First-principles data

We ran hybrid DFT (HSE06) on an O vacancy near the interface of orthorhombic Hf0.5Zr0.5O2(100) on amorphous SiO2 (1.9 Å into the amorphous SiO2 from interface 1, at a site bonded to 2 Si) (remark: one site in one model; a metastable level; this method missed its lab check) and found that its position of the +1/0 level above the valence-band top of orthorhombic Hf0.5Zr0.5O2 is 1.15 eV, its transition level below conduction band of orthorhombic Hf0.5Zr0.5O2 (+1/0) is 4.41 eV, its defect level (+1/0) above EV of a-SiO2 is 1.67 eV and its EC − Et (+1/0, a-SiO2) is 5.80 eV.